Simulation summary

* Zn₂SiO₄ (Fddd, orthorhombic): r²SCAN calculated VBM–CBM gap 3.16 eV [experiment: Zn2SiO4 (willemite, R-3): band gap 5.4 eV]
* CuMgGe₃N₅ (C2, monoclinic): r²SCAN magnetic moment 0.00 Bohr magnetons per atom
* LaMnSnO₅ (Pc, monoclinic): r2SCAN+U V/N 13.2 Å3/atom
* FeCoAu₂ (P4/mmm, tetragonal): r²SCAN density 14.28 g/cm³, decomposition energy (negative if stable) 259 meV/atom, cohesive energy 3.91 eV/atom, DOS at E_F 0.41 per eV per atom
* LiSrP (P63/mmc): r²SCAN bulk modulus B 48 GPa
* NiW₂O₆ (P4₂/mnm, tetragonal): PET-OMat, harmonic, on a structure that the potential relaxed and DFT didn't MLIP-predicted lowest ω_opt(Γ) (< 0 if imaginary) 84 cm⁻¹, highest zone-centre mode wavenumber from an ML force field neglecting LO/TO splitting 826 cm⁻¹, MLIP-predicted frequency of the softest cell-doubling mode (negative for an unstable mode) 53 cm⁻¹, largest imaginary phonon frequency from a machine-learning potential (given as negative, 0 if none) 0 cm⁻¹, highest phonon frequency from a machine-learned interatomic potential 840 cm⁻¹, first moment of the normalised phonon DOS from a machine-learned potential 371 cm⁻¹
* (101̄1)-oriented TiWN₂ surface (P6₃/mmc, hexagonal): r²SCAN surface energy 1.47 J/m²
* V₅Mn₂Zn₃ (Pmm2, orthorhombic): r²SCAN maximum magnetic moment on an individual atom 3.12 μB, saturation magnetization 0.06 T, magnitude of the spin polarisation of the Fermi-level density of states 6 %
* Hf₂B (P6̄m2, hexagonal): r²SCAN V/N 16.0 Å3/atom
* ScFe₂Ge (P6₃/mmc, hexagonal): GGA-PBEsol V/N 14.9 Å3/atom
* ZnGeSb2 (P-4m2): r²SCAN V/N 28.5 Å3/atom
* Li₇Fe₄Co₄As₈ (Pmm2, orthorhombic): r²SCAN (remark: the magnetic order is undecided) maximum magnetic moment on an individual atom 2.77 μB, saturation magnetization 0.00 T, magnitude of the spin polarisation of the Fermi-level density of states 0.00 %, lowest energy among non-FM spin configurations, referenced to FM -107.8 meV per magnetic atom
* ZrTa2N2 (P63/mmc): GGA-PBEsol calculated VBM–CBM gap 0.00 eV
* CuSc3O6 (Cmmm): r²SCAN calculated minimum direct band gap 1.41 eV
* NaSrP (Pnma): r²SCAN magnetic moment 0.00 Bohr magnetons per atom
* Ca₄Fe₅VO₁₄ (Pma2, orthorhombic): r²SCAN μ₀M (noncollinearity allowed) 0.08 T, stabilization energy of the lowest collinear or noncollinear state relative to the ferromagnet 248 meV per magnetic atom
* CuAs₂ (P2₁/c, monoclinic): HSE calculated minimum direct band gap 1.25 eV, bandgap calculated with spin–orbit coupling (SOC) 1.13 eV, density 6.01 g/cm³, decomposition energy (negative if stable) -19 meV/atom [experiment: density 5.97 g/cm³ (paxite, calculated from X-ray cell)]
* V₅WO₁₅ (Cm, monoclinic): SCAN density 4.23 g/cm³, DOS at E_F 0.14 per eV per atom
* AgHf₂Se₄ (Fd3̄m, cubic): r2SCAN+rVV10 V/N 24.3 Å3/atom
* Li₂AcV₂O₆ (I4/mmm, tetragonal): r²SCAN V/N 12.1 Å3/atom
* YCr (Pm3̄m, cubic), non-spin-polarized: r²SCAN V/N 20.0 Å3/atom
* (211)-oriented ScPt₂Sn surface (Fm3̄m, cubic): r²SCAN surface energy 1.13 J/m²
* Ba₃Ta₄TcO₁₅ (P4/mbm, tetragonal): HSE calculated minimum direct band gap 2.08 eV, density 7.78 g/cm³, decomposition energy (negative if stable) 26 meV/atom
* Ga2RuO7 (P-1): r2SCAN+rVV10 density 4.75 g/cm³, decomposition energy (negative if stable) 96 meV/atom, cohesive energy 4.63 eV/atom
* BaSb₂Te₄ (I4̄2d, tetragonal): HSEsol magnetic moment 0.00 Bohr magnetons per atom
* VCu (P4/nmm, tetragonal): r²SCAN density 7.55 g/cm³, decomposition energy (negative if stable) 12 meV/atom, cohesive energy 4.27 eV/atom, DOS at E_F 0.60 per eV per atom
* Bi2Pa2NpHfO12 (Cm): HSE (remark: the magnetic order is undecided) maximum magnetic moment on an individual atom 2.62 μB, saturation magnetization 0.15 T, lowest energy among non-FM spin configurations, referenced to FM 0.0 meV per magnetic atom
* Co₃Cu₅ (Pmmm, orthorhombic): r²SCAN formation enthalpy 0.07 eV/atom
* CaMnBeP₂ (P2₁/m, monoclinic), transition: Néel: HSE06 fit to orders HSE06 Weiss constant from a fit to ordered spin states -1512 K
* ε-Co₃N: r²SCAN maximum magnetic moment on an individual atom 1.35 μB, saturation magnetization 0.00 T, magnitude of the spin polarisation of the Fermi-level density of states 0.00 %, lowest energy among non-FM spin configurations, referenced to FM -21 meV per magnetic atom
* Cu₄FeTiO₆ (Cm, monoclinic): r2SCAN+U formation enthalpy -1.49 eV/atom
* BaPt₂O₅ (C2/c, monoclinic): r²SCAN magnetic moment 0.00 Bohr magnetons per atom